mBEEF gives a neutral yttrium vacancy (V_Y) (14-fold site) in Y₄AuAl₃ (P4/mmm) (32-atom supercell, elemental reference states) (remark: doubtful: it includes the strain energy of another functional's geometry) a defect formation energy of 1.6 eV. r2SCAN meta-GGA gives the (100) Zr₂ZnN surface (Cmcm) (thickness t = 4.9 Å) a mean distance to the nearest neighbour of 2.284 Å, a distance between the film's outermost nuclei of 3.350 Å and a shortest distance between two atoms of 2.119 Å. r2SCAN meta-GGA predicts that Sc₅Ru₄Rh (P4/mmm) has a lattice constant a of 3.197 Å and a lattice constant c of 15.97 Å. HSEsol predicts that the (112̄0) Mg₄SeTe₃ surface (R3m) (thickness t = 11.2 Å) has an electron affinity of 3.2 eV. r2SCAN meta-GGA gives a silver-for-zinc substitution (Ag_Zn) in LiNbO3-type ZnTiO₃ (R3c) (25% Ag-doped) a lattice constant a of 5.139 Å, a lattice constant c of 13.85 Å, a mean distance from the doped site to its 6 nearest neighbours of 2.279 Å and a change in volume per atom of 2.934 %. r²SCAN+rVV10 predicts that a neutral barium-on-tantalum antisite (Ba_Ta) in Ba₃ScTa₂O₉ (P3̄m1) (30-atom supercell, elemental reference states) has a defect formation energy of 5.6 eV. DFT-LDA gives a freestanding sheet of SnSbTe₃ (P2₁/m) (2 layers thick) a work function of 5.1 eV. r2SCAN meta-GGA gives an aluminum-for-zinc substitution (Al_Zn) in ZnO₂ (Pa3̄) (sublattice concentration 1/16) a substitution energy of -1.7 eV. HSE06 hybrid DFT predicts that Sc₄MoAl₃ (Fmmm) (remark: doubtful: the average over energy may be far from the value at the Fermi level itself, and can even change the other way) has a density of states within about 0.4 eV of the Fermi level of 0.397 states/eV per atom. r2SCAN meta-GGA gives the (010) Cd₅HgO₆ surface (C2/m) (thickness t = 5.0 Å) a work function of 4.6 eV. DFT (PBEsol) gives WPO₄F (C2/c) a density of states within about 0.4 eV of the Fermi level of 0.688 states/eV per atom. HISS gives YAgS₂ (C2) a calculated smallest direct gap of 3.746 eV. WC predicts that Fe2Pd9Bi (P4/mmm) has a density of states within about 0.4 eV of the Fermi level of 0.858 states/eV per atom, a spin polarisation near the Fermi level of -41.28 % and a largest spin moment on one atom of 3.436 μB. DFT (PBEsol) predicts that a carbon-for-nitrogen substitution (C_N) in TaMoN (Cm) (sublattice concentration 1/12) has a density of states within about 0.4 eV of the Fermi level of 0.584 states/eV per atom. rMS-RPBEl predicts that a neutral molybdenum self-interstitial (Moᵢ) in Ta₂Mo₄C₃ (C2/m) (supercell of 27 atoms) has a density of states within about 0.4 eV of the Fermi level of 0.478 states/eV per atom. DFT (PBEsol) predicts that a phosphorus-for-carbon substitution (P_C) in ScZrSnC (P6̄m2) (sublattice concentration 1/8) has a density of states within about 0.4 eV of the Fermi level of 0.346 states/eV per atom. HSE06 hybrid DFT gives the (101̄0) In₂S surface (P31m) (thickness t = 17.1 Å) an electron affinity of 3.9 eV. DFT (PBEsol) gives In₂Al₃P₄Sb (Cm) an energy of formation of -0.3 eV per atom. r²SCAN+rVV10 gives the (010) WCo₅Pt₆ surface (Cmmm) (thickness t = 17.0 Å) a work function of 4.9 eV. r²SCAN+SOC gives Hf₅TaRu₆ (Immm) (remark: doubtful: it includes the strain energy of another functional's geometry) an energy of formation of -0.8 eV per atom. rVV10 gives a freestanding sheet of As₂O₃ (P2₁) (2 layers thick) a calculated band gap of 3.5 eV. As measured, bulk As2O3 (phase not stated) has a band gap of 4.0 eV. r2SCAN meta-GGA predicts that Pd₄Si (P4/nbm) has an energy of formation of -0.5 eV per atom. HSE06 hybrid DFT predicts that a neutral Ga-on-Sc antisite in Y2ScGaN (P4/mmm) (30-atom cell) has a density of states within about 0.4 eV of the Fermi level of 0.351 states/eV per atom. HSE12s predicts that the (001) Ir₂RhAl₈ surface (Immm) (thickness t = 17.1 Å) has a density of states within about 0.2 eV of the Fermi level of 0.250 states/eV per atom. HSE12s predicts that the (001) WSTe surface (F4̄3m) (thickness t = 5.1 Å) (remark: doubtful) has a calculated band gap of 0.5 eV. HSE06 hybrid DFT gives the (110) surface of half-Heusler HfRhAs (F-43m) (10.6 Å film) an electron affinity of 3.7 eV. HSE06 hybrid DFT gives a neutral tantalum vacancy (V_Ta) (next to 4 Ru and 4 Ta) in Ta₃Ru (Fm3̄m) (supercell of 32 atoms) a density of states within about 0.4 eV of the Fermi level of 0.609 states/eV per atom. r2SCAN meta-GGA predicts that an iron-for-copper substitution (Fe_Cu) in auricupride (AuCu₃) (sublattice concentration 1/24) has a lattice constant a of 3.741 Å, a mean distance from the doped site to its 12 nearest neighbours of 2.655 Å and a change in volume per atom of 0.334 %. PET-OMat-S (machine-learned potential) predicts that Fe3CoB4 (Cm) has a bulk modulus of 254 GPa. WC predicts that Au substituting for Pd (site 3 of 4) in HfPd9Zn2 (P4/mmm) (1 in 18) (remark: doubtful: it includes the strain energy of another functional's geometry) has a substitution energy of -0.1 eV. DFT (PBEsol) gives the (001) V₄AlSe₈ surface (F4̄3m) (thickness t = 5.0 Å) an electron affinity of 5.0 eV. rVV10+SOC gives an aluminum-for-silicon substitution (Al_Si) (site 5 of 5) in TiW₄Si₁₀ (I4/mmm) (10% Al-doped) a density of states within about 0.4 eV of the Fermi level of 0.305 states/eV per atom.